First-principles data

AgBS₂ in P2₁, no. 4 was studied in DFT (LDA), where its mean atomic volume equals 17.0 Å³/atom.